DFT results

reaction Ti(HN(CH3)2)(N(CH3)2)2(NH2)(Cp)* → Ti(N(CH3)2)2(NH2)(Cp)* + HN(CH3)2* on N/Ti-terminated TiN(100)
functional: optB88-vdW//rev-vdW-DF2
remark: this method puts whole depositions too far uphill
ΔE_rxn (species adsorbed separately): -1.67 eV

monoclinic zirconia, Re(Zr) defect, spin magnetic moments of 2 and 1 μB in charge states -1 and -2, respectively, metastable in charge state -1
functional: r²SCAN
remark: one charge is never the lowest (negative U); the spin is unsure; from an extrapolated curve; such values missed their lab check
ΔE_rel at q = -2, initial geometry q = -1: 0.73 eV
HR factor, q = -2, starting at the q = -1 geometry: 23

amorphous Al₂O₃ surface with an OH density of 7.2 nm⁻², reaction O-H* + SiH3(nBu) → O-SiH2(nBu)* + H2 (SiH3(nBu) = butylsilane), slab cell with a surface area of 1.11 nm²
functional: rev-vdW-DF2//r2SCAN+rVV10
remark: not checked against measurements; one patch of a glass that a learned potential made; the slab has a lower form
reaction energy from the separated reactants to the adsorbed products: -1.03 eV
net reaction energy with reactants and products at infinite separation: -0.92 eV
desorption energy of the gaseous by-product: 0.11 eV

5-fold site on the GaF₃(011̄2) surface, ligand transfer F* + HCl → Cl* + HF, which hands Cl to a top Ga atom (originally bonded to 5 F), A = 2.01 nm² per surface cell
functional: HSE06-D3(BJ)//r2SCAN+rVV10
remark: r2SCAN+rVV10 missed its lab check on barriers; a higher saddle may lie on the way; no saddle was found; the ligand ends on another atom
E_TS − E_IS: 0.74 eV

pseudomorphic W on Rh(110)
functional: RPBE
remark: the same calculation in r2SCAN+rVV10 missed its lab check on wetting
energy per atom to add ML 1, referenced to strain-free bulk metal (negative if wetting): 0.43 eV
energy per atom to add ML 2, referenced to strain-free bulk metal: 0.45 eV
energy per atom to add ML 3, referenced to strain-free bulk metal: 0.34 eV
difference in surface energy between the 1 ML-covered and clean substrate, film atoms referenced to the bulk metal: 0.66 J/m^2
cohesive energy per atom of the first monolayer on the substrate, including film–substrate bonding, vs. free atoms (positive = bound): 7.22 eV
energy per atom to bury the first monolayer beneath the top substrate layer: -1.01 eV

one carbon atom incorporated on the scandium sublattice in the outermost plane of the scandium-terminated (010) face of ScSi, axes c < a < b, C relaxes off the site
functional: BEEF-vdW on rescaled rev-vdW-DF2 geometries
remark: the same calculation in rev-vdW-DF2 missed its lab check on pure metals; reference state: run without spin, though it may be magnetic; reference state: metastable, as the impurity lies lower away from the site
segregation energy ΔE_seg referenced to a like site 4.8 Å beneath the surface (negative values favour this site): -1.43 eV

Fe (iron) [Im3̄m, no. 229], sheared along [11̄1] on (110), cell otherwise free to relax
functional: PBEsol
volumetric strain at a shear strain of 21%: 1.9 %

sinoite (disilicon dinitride oxide), V(N)–F(O) center, charge +1, spin 1/2, about C1 symmetry, nucleus: Si with 1 O at 1.62 Å and 3 N at 1.71 to 1.72 Å, 2.92 Å from the atom with the most spin
functional: DD-PBE0 on HSE06 geometries
remark: this charge is never the stable one; the isotropic part lacks core polarization
isotropic ²⁹Si hyperfine parameter A_iso: -19.5 MHz
²⁹Si dipolar hyperfine coupling T (A∥ = a_iso + 2T): -1.81 MHz